At the PBEsol + Landauer transport level, the C54 TiSi2(001) / 11.9 Cl atoms per nm² / C54 TiSi2(001) junction (listed from the bottom up, close-packed rows parallel, with a the shortest axis and c the longest) (remark: the same calculation in r2SCAN missed its lab check on sharp joins of pure metals; an idealized interface; a lower structure may exist) shows an areal resistance of 65.1 fΩ m², a mean reflection coefficient for electrons of 97.2 % and a Landauer G/A of 0.01493 ×10¹⁵ S/m².

According to transition-state theory on rev-vdW-DF2//r2SCAN+rVV10, Mo(CO)6 adsorbed on a full inhibitor layer of iodoethane (bound by EtI → C2H4* + I* + ½ H2; 2.7 per nm²), less one molecule per cell, on bare W(110) (1.48 nm² cell, gas at 10 Pa) (remark: not checked against measurements; the reference layer relaxed to a lower form; with estimated vibrations) has a log₁₀ of the equilibrium fractional surface coverage of the undissociated molecule at 250 °C, reactions excluded of -10.4.